BaSrHfZrO6 (F-43m)
functional: DFT-r2SCAN
remark: has imaginary modes; without LO-TO splitting
highest phonon wavenumber at q = 0 (without LO–TO splitting): 836 cm-1

silver fluoride (AgF) (P63/mmc)
functional: DFT-r2SCAN
first-neighbor distance r(Ag–F): 2.45 Å

CuNiO2 (C2/m)
functional: r²SCAN+U
one-dimensional r.m.s. amplitude of vibration of copper atoms at 0 K: 0.039 Å
one-dimensional r.m.s. amplitude of vibration of nickel atoms at 0 K: 0.038 Å
one-dimensional r.m.s. amplitude of vibration of oxygen atoms at 0 K: 0.053 Å

AgMn2InS4 (I-42m)
functional: DFT-r2SCAN
√⟨u_c²⟩ of Ag at 298 K: 0.175 Å
root mean square atomic displacement (Ag, ⊥ c, 298 K): 0.169 Å
√⟨u_c²⟩ of Mn at 298 K: 0.125 Å
root mean square atomic displacement (Mn, ⊥ c, 298 K): 0.124 Å
√⟨u_c²⟩ of In at 298 K: 0.112 Å
root mean square atomic displacement (In, ⊥ c, 298 K): 0.120 Å

LiCaVF6 (P312), at 300 K
functional: r²SCAN+U
median mean free path (MFP) of heat-conducting phonons: 11 nm
median heat-carrier speed: 2.8 km/s
median relaxation time τ of the heat carriers: 3.3 ps

Bi4Te3Se3 (Cm), electron carriers
functional: HSE06 with spin–orbit coupling
Seebeck coefficient S at T = 300 K and doping concentration 1e+18 cm⁻³: -331 uV/K
Seebeck coefficient S at T = 300 K and doping concentration 1e+19 cm⁻³: -159 uV/K
Seebeck coefficient S at T = 300 K and doping concentration 1e+20 cm⁻³: -50 uV/K

alumotantite (aluminum tantalate)
functional: DFT-r2SCAN
αV/3 at 1000 K: 6.6 ppm/K
αV/3 at 1300 K: 6.7 ppm/K

Mn2FeGaO6 (P1)
functional: r²SCAN+U and HSE06
optical permittivity ε_opt: 5.59
ionic dielectric constant: 10.3
refractive index: 2.36
double refraction: 0.201
sub-bandgap reflectance: 0.164
electronic polarizability: 14.6 Å³ per formula unit